With G0W0@ωB97X-D3(BJ)//ωB97X-D3(BJ), we obtain for gaseous RuOI2 (name: diiodooxoruthenium) (remark: not checked against measurements; a ground state's spin is unsure) a binding energy of the occupied level numbered 1 from the HOMO, degenerate sets counted once of 8.9 eV, a binding energy of the occupied level numbered 2 from the HOMO, degenerate sets counted once of 9.5 eV, a binding energy of the occupied level numbered 3 from the HOMO, degenerate sets counted once of 9.9 eV, a binding energy of the occupied level numbered 4 from the HOMO, degenerate sets counted once of 10.5 eV, a binding energy of the occupied level numbered 5 from the HOMO, degenerate sets counted once of 10.9 eV and a binding energy of the occupied level numbered 6 from the HOMO, degenerate sets counted once of 11.4 eV.